| crystal | space group | case | theory | result |
|---|---|---|---|---|
| Ba3Ca8Sr3 | P-1, No. 2 | V_{Ca}^0 defect (next to 2 Ba, 6 Ca and 4 Sr), 28-atom cell, from the pure elements | MACE-MPA-0 (machine-learned potential) | defect formation energy 0.89 eV |
| SnTaTi | - | (001)-oriented slab, about 7 Å thick, with Pb for the outermost Sn | PBEsol+DMFT | largest screened d-shell local moment in the paramagnetic phase 0.203 Bohr magnetons; largest instantaneous d-shell magnetic moment 1.651 Bohr magnetons; quasiparticle mass renormalization 1.142 |